DFT results

Task: estimate the r²SCAN ΔSCF on HSE06 geometries result for an O atom (bonded to 2 Al at 1.74 to 2.12 Å and 1 Hf at 1.99 Å; 0.5 Å into the amorphous Al2O3 from the interface) in a stack of amorphous HfO₂ film on amorphous Al₂O₃ (remark: atoms' shifts narrowly missed their lab check; one small model of the interface).
Answer: ΔBE(O 1s) vs. the amorphous Al₂O₃ interior mean 0.08 eV

Task: estimate the HSE06 ΔSCF result for an O atom (bonded to 2 Si at 1.64 to 1.65 Å with an angle of 139°; 2.1 Å from the defect's centre; 1.1 Å into the amorphous SiO2 from the interface) at a Si vacancy (charge -2; 0.7 Å into the 4H-SiC from the interface) in a stack of SiO2 on 4H-SiC(11-20) (remark: atoms' shifts narrowly missed their lab check; one small model of the interface; atoms move off their sites; not converged with the cell's size).
Answer: ΔBE(O 1s) vs. the interior mean of defect-free amorphous SiO₂ -1.46 eV

Task: estimate the r²SCAN ΔSCF on HSE06 geometries result for an O atom (bonded to 1 Ga at 1.84 Å and 2 In at 2.15 to 2.18 Å; 5.1 Å from the defect's centre; 1.3 Å into the amorphous In3GaZn2O8 from the interface) at an O vacancy (charge 0; 1.1 Å into the amorphous In3GaZn2O8 from the interface) in a stack of amorphous Al₂O₃ film on amorphous In₃GaZn₂O₈ (remark: atoms' shifts narrowly missed their lab check; one small model of the interface; includes a wider rearrangement of the stack; atoms move off their sites).
Answer: O 1s core-level shift relative to the same atom in the defect-free structure -0.04 eV

Task: estimate the LAK ΔSCF on r²SCAN geometries result for an O atom (neighbours Zn at 1.96 Å (which has 4 O), In at 2.10 Å (6 O), In at 2.22 Å (5 O); 2.36 Å from the defect) at an O vacancy with one H 4.4 Å away (charge -1; as H on metal; the missing O was bonded to 2 In and 2 Zn; the metals nearest to the vacant site are In at 1.8 Å, In at 2.0 Å, Zn at 2.2 Å, Zn at 3.2 Å and In at 3.5 Å) in amorphous In-Zn-O with In:Zn = 2:1 (remark: not checked against measurements; a learned potential made the glass; the structure isn't a minimum in HSE06; it may ionize in a larger cell; metals trap two of the electrons, and in HSE06 such forms are almost never as stable as charge +1; without the cell's charged background, about 0.2 eV higher per unit of positive charge).
Answer: ΔEB(O 1s) with respect to the pristine-film O average -1.14 eV

Q: What does r²SCAN ΔSCF on HSE06 geometries give for an O atom (bonded to 2 Si at 1.64 to 1.65 Å with an angle of 142°; 2.0 Å from the defect's centre; at the Si/SiO2 interface at the channel's upper face) at a Si dangling bond (backed by two Si and one O) with added F (charge 0; 0.2 Å into the amorphous SiO2 from the Si/SiO2 interface at the channel's upper face) in a stack of (001) silicon with HfO₂ over a nitrogen-containing SiO₂ interlayer (remark: atoms' shifts narrowly missed their lab check; one small model of the interface)?
A: The O 1s core-level shift relative to the same atom in the defect-free structure is 0.18 eV.

Task: estimate the LAK ΔSCF on r²SCAN geometries result for an O atom (neighbours Ga at 1.81 Å (which has 4 O), Ga at 1.91 Å (5 O), Zn at 1.93 Å (4 O); 3.1 Å from the defect) at interstitial H (charge -1; as H on metal; nearest metals Ga at 1.6 Å, Zn at 1.8 Å, Zn at 3.0 Å, Ga at 3.4 Å and Ga at 3.4 Å) in amorphous Ga-Zn-O with Ga:Zn = 2:1 (remark: not checked against measurements; a learned potential made the glass; usually not the lowest form at this charge; without the cell's charged background, about 0.2 eV higher per unit of positive charge).
Answer: ΔEB(O 1s) with respect to the pristine-film O average -0.39 eV

Q: What does LAK ΔSCF on r²SCAN geometries give for the O atom (of those within 4 Å) whose 1s level changes most at an O vacancy (charge 0) in amorphous In-Ga-O with In:Ga = 1:2 (remark: not checked against measurements; a learned potential made the glass; some sites may ionize in a larger cell; some sites include a lasting rearrangement of the glass)?
A: The O 1s XPS binding energy shift from the oxygen average of the defect-free film, mean of the 3 sites coordinated to 2 In and 2 Ga is -0.04 eV and the O 1s XPS binding energy shift from the oxygen average of the defect-free film, mean of the 14 sites coordinated to 1 In and 2 Ga is 0.03 eV.

Q: What does r²SCAN ΔSCF give for an O atom (neighbours Zn at 1.92 Å (which has 4 O), Zn at 1.93 Å (4 O), Zn at 2.02 Å (3 O), Zn at 2.06 Å (5 O); 3.53 Å from the defect) at an O vacancy (charge 0; the missing O was bonded to 1 Ga and 3 Zn; nearest metals Zn at 1.7 Å, Zn at 1.8 Å, Zn at 1.9 Å, Ga at 3.0 Å and Zn at 3.2 Å) in amorphous Ga-Zn-O with Ga:Zn = 1:2 (remark: not checked against measurements; a learned potential made the glass; includes a lasting rearrangement of the glass)?
A: The ΔEB(O 1s) with respect to the pristine-film O average is -0.75 eV.

Q: What does r²SCAN ΔSCF on r²SCAN+rVV10 geometries give for an O atom (bonded to H and C; donating an H bond to O) of intact adsorbed EtCOOH on monoclinic ZrO₂(-111) hydroxylated to 4.5 bridged OH groups/nm² (coverage 0.75 × 10¹⁴ cm⁻²) (remark: not checked against measurements; at best metastable, as a reacted form is lower; a bond of the surface opens)?
A: The core-level O 1s binding-energy shift (relative to O bonded to H and C in gaseous EtCOOH) is -2.52 eV, the initial-state part of the O 1s shift (relative to O bonded to H and C in gaseous EtCOOH) is -0.70 eV and the final-state (screening) part of the O 1s shift (relative to O bonded to H and C in gaseous EtCOOH) is -1.82 eV.

Task: estimate the LAK ΔSCF on r²SCAN geometries result for an O atom (of a hydroxyl; neighbours Ga at 1.92 Å (which has 5 O), In at 2.12 Å (5 O); H at 0.968 Å; 0.97 Å from the defect) at an O vacancy holding two H (charge +2; as one H on metal and a hydroxyl; the missing O was bonded to 3 Ga; nearest metals Ga at 1.9 Å, Ga at 1.9 Å, Ga at 3.1 Å, Ga at 3.8 Å and Ga at 3.9 Å) in amorphous In-Ga-O with In:Ga = 1:5 (remark: a learned potential made the glass; without the cell's charged background, about 0.2 eV higher per unit of positive charge).
Answer: ΔEB(O 1s) with respect to the pristine-film O average 2.09 eV

Task: estimate the HSE06 ΔSCF result for an O atom (bonded to 1 H at 0.97 Å, 1 Zn at 2.11 Å and 2 In at 2.20 to 2.42 Å; bonded to the added H; 2.0 Å into the amorphous InGaZnO4 from the interface) at an O vacancy with added H and F (charge +2; 2.9 Å into the amorphous InGaZnO4 from the interface) in a stack of amorphous SiO2 on amorphous InGaZnO4 (remark: atoms' shifts narrowly missed their lab check; one small model of the interface; includes a wider rearrangement of the stack).
Answer: O 1s core-level shift relative to the same atom in the defect-free structure 2.00 eV

Task: estimate the PBEsol ΔSCF on r²SCAN+rVV10 geometries result for a surface O atom (bonded to 3 La, and to Si of the adsorbate; 0.7 Å above the adsorbate-free surface's top heavy atom; one of 2 alike) beside reacted Si2Cl6 (split into Cl4Si2 (on La and O) and 2 × Cl (on La)) on pristine (0001) facet of hexagonal-phase La₂O₃ (coverage 0.83 × 10¹⁴ cm⁻²) (remark: its lab check passed, but had no case like this; the substrate's O line converged slowly; other products may be lower; a little less sure, as it converged slowly).
Answer: O 1s binding energy shift relative to the substrate peak 2.00 eV

Q: What does r²SCAN ΔSCF give for an O atom (neighbours Ga at 1.85 Å (which has 4 O), Zn at 1.88 Å (4 O), Ga at 1.92 Å (4 O)) in amorphous In-Ga-Zn oxide (In:Ga:Zn = 1:3:2) (defect-free, quenched sample 8) (remark: not checked against measurements; a learned potential made the glass)?
A: The ΔEB(O 1s) with respect to the pristine-film O average is 0.34 eV.

Q: What does PBEsol ΔSCF on r²SCAN+rVV10 geometries give for an O atom (in a molecule with no bond to the surface; bonded to H and C; donating an H bond to O) of intact adsorbed EtCOOH on OH/H-terminated Si(100)-(2×1) (one of each per dimer, all OH on the same side of the dimer row) (coverage 0.85 × 10¹⁴ cm⁻²) (remark: not checked against measurements; the surface is metastable, as it has a lower form; at best metastable, as a reacted form is lower)?
A: The core-level O 1s binding-energy shift (relative to O bonded to H and C in gaseous EtCOOH) is -1.99 eV.

Task: estimate the LAK ΔSCF on r²SCAN geometries result for an O atom (neighbours In at 2.07 Å (which has 5 O), In at 2.09 Å (5 O), In at 2.12 Å (5 O)) in amorphous In-Zn-O with In:Zn = 5:1 (non-defective cell, melt-quench realization 7) (remark: not checked against measurements; a learned potential made the glass).
Answer: ΔEB(O 1s) with respect to the pristine-film O average 0.19 eV

Task: estimate the r²SCAN ΔSCF on r²SCAN+rVV10 geometries result for an O atom (in CO; bonded to C) of the adsorbed product of the step Ni(CO)4 → Ni(CO)3* + CO* on bare Cu(111) (coverage 1.14 per nm²) (remark: not checked against measurements; the product may have lower forms).
Answer: ΔBE(O 1s) vs. O bonded to C in Ni(CO)₄(g) (adsorbate-free surface work function Φ added) -4.12 eV, O 1s BE shift, initial-state part (adsorbate-free surface WF added, reference: O bonded to C in gas-phase Ni(CO)₄) -0.42 eV and electronic relaxation part of the work-function-corrected oxygen 1s XPS shift vs. O attached to C in Ni(CO)₄ vapour (Φ of the adsorbate-free surface added) -3.70 eV

Task: estimate the r²SCAN ΔSCF result for an O atom (neighbours Zn at 1.93 Å (which has 4 O), Zn at 2.10 Å (4 O), In at 2.13 Å (5 O), In at 2.42 Å (4 O); 3.05 Å from the defect) at an O vacancy with one H 2.5 Å away (charge -1; as H on metal; the missing O was bonded to 2 In and 2 Zn; the metals nearest to the vacant site are In at 1.6 Å, In at 1.9 Å, In at 2.5 Å, Zn at 2.5 Å and Zn at 2.8 Å) in amorphous In-Ga-Zn oxide (In:Ga:Zn = 5:1:6) (remark: not checked against measurements; a learned potential made the glass; it may ionize in a larger cell; metals trap two of the electrons, and in HSE06 such forms are almost never as stable as charge +1; includes a lasting rearrangement of the glass; without the cell's charged background, about 0.2 eV higher per unit of positive charge).
Answer: ΔEB(O 1s) with respect to the pristine-film O average -0.50 eV

Q: What does HSE06 ΔSCF on r²SCAN geometries give for an O atom (neighbours Ga at 1.78 Å (which has 4 O), Zn at 1.89 Å (4 O), Zn at 1.94 Å (4 O); H at 2.30 Å; 2.3 Å from the defect) at interstitial H (charge -1; as H on metal; nearest metals Zn at 1.6 Å, Zn at 1.8 Å, Zn at 2.6 Å, Ga at 2.9 Å and Ga at 3.4 Å) in amorphous In-Ga-Zn oxide (In:Ga:Zn = 1:3:6) (remark: not checked against measurements; a learned potential made the glass; usually not the lowest form at this charge; includes a lasting rearrangement of the glass; without the cell's charged background, about 0.2 eV higher per unit of positive charge)?
A: The ΔEB(O 1s) with respect to the pristine-film O average is -0.62 eV.

Task: estimate the LAK ΔSCF on r²SCAN geometries result for an O atom (neighbours Zn at 1.88 Å (which has 3 O), Zn at 1.95 Å (4 O), Zn at 1.99 Å (4 O), Zn at 2.00 Å (4 O); 3.8 Å from the defect) at an O vacancy with one H 3.4 Å away (charge -1; as H on metal; the missing O was bonded to 3 In and 1 Zn; the metals nearest to the vacant site are In at 1.7 Å, Zn at 2.0 Å, Zn at 2.2 Å, Zn at 2.7 Å and Zn at 3.0 Å) in amorphous In-Zn-O with In:Zn = 1:3 (remark: not checked against measurements; a learned potential made the glass; it may ionize in a larger cell; metals trap two of the electrons, and in HSE06 such forms are almost never as stable as charge +1; without the cell's charged background, about 0.2 eV higher per unit of positive charge).
Answer: ΔEB(O 1s) with respect to the pristine-film O average 0.74 eV

Task: estimate the r²SCAN ΔSCF result for an O atom (neighbours Zn at 2.00 Å (which has 4 O), In at 2.12 Å (5 O), In at 2.17 Å (5 O), In at 2.42 Å (6 O); 2.68 Å from the defect) at an O vacancy (charge +2; the missing O was bonded to 2 In and 2 Zn; nearest metals Zn at 2.2 Å, Zn at 2.7 Å, In at 2.8 Å, In at 3.0 Å and Zn at 3.1 Å) in amorphous In-Zn-O with In:Zn = 1:2 (remark: not checked against measurements; a learned potential made the glass; without the cell's charged background, about 0.2 eV higher per unit of positive charge).
Answer: ΔEB(O 1s) with respect to the pristine-film O average -0.06 eV

Task: estimate the PBEsol ΔSCF on HSE06+D3(BJ) geometries result for an O atom (bonded to 2 Hf at 1.97 to 1.98 Å with an angle of 102°; 0.0 Å from the defect's centre; 1.2 Å into the amorphous HfO2 from the interface) at an O dangling bond (backed by two Hf) (charge -1; 1.2 Å into the amorphous HfO2 from the interface) in a stack of amorphous HfO2 on monolayer WS2 (remark: atoms' shifts narrowly missed their lab check; one small model of the interface).
Answer: ΔBE(O 1s) vs. the interior mean of defect-free amorphous HfO₂ -1.50 eV, initial-state contribution to the O 1s core-level shift relative to the mean line position inside defect-free amorphous HfO₂ -1.26 eV and core-hole screening part of the oxygen 1s XPS peak shift from the mean position inside the defect-free amorphous HfO₂ layer -0.24 eV

Task: estimate the HSE06 ΔSCF on r²SCAN geometries result for Sc on Hf's site next to interstitial H in HfZrO4 (Pc) (polar orthorhombic phase, Hf and Zr in alternate (001) planes, charge 0, atom: O with 1 H at 0.97 Å, 1 Sc at 2.17 Å, 1 Hf at 2.24 Å and 1 Zr at 2.31 Å, 1.0 Å from the defect) (remark: such values missed their lab check).
Answer: ΔEB(O 1s) relative to the same site in the perfect lattice 2.15 eV and O 1s BE shift referenced to the mean over O sites in the pristine host 1.91 eV

Task: estimate the PBEsol ΔSCF on HSE06 geometries result for an O atom (bonded to 1 Al at 1.90 Å and 2 Hf at 2.15 to 2.19 Å; bonded to the added Al; 1.8 Å into the monoclinic HfO2 from the interface) at an O vacancy with 2 Al in place of 2 Hf beside it (charge -2; 1.3 Å into the monoclinic HfO2 from the interface) in a stack of monoclinic HfO₂(001) slab supported on non-crystalline SiO₂ (remark: atoms' shifts narrowly missed their lab check; one small model of the interface; includes a wider rearrangement of the stack).
Answer: O 1s core-level shift relative to the same atom in the defect-free structure -0.51 eV, initial-state contribution to the O 1s core-level shift relative to the same atom without the defect -0.43 eV and screening part of the defect-induced O 1s core-level shift (same atom, with vs. without the defect) -0.08 eV

Q: What does HSE06 ΔSCF on r²SCAN geometries give for an O atom (neighbours Ga at 1.88 Å (which has 4 O), In at 2.04 Å (4 O), In at 2.18 Å (5 O); 2.31 Å from the defect) at an O vacancy holding one H (charge +1; as H on metal; the missing O was bonded to 3 In and 1 Ga; nearest metals In at 2.0 Å, In at 2.1 Å, Ga at 2.4 Å, In at 2.6 Å and In at 3.8 Å) in amorphous In-Ga oxide (In:Ga = 1:1) (remark: not checked against measurements; a learned potential made the glass; without the cell's charged background, about 0.2 eV higher per unit of positive charge)?
A: The ΔEB(O 1s) with respect to the pristine-film O average is 0.29 eV.